Simulation summary

r²SCAN run on GeO₈Zr₃ (I4̄2m, no. 121), 1.5 GPa finished: m_e* = 1.30 mₑ
TASK run on Ga4Al4Te3SeS4 (P3m1), -4.5% uniaxial strain along [11-20] finished: computed minimum direct band gap = 1.157 eV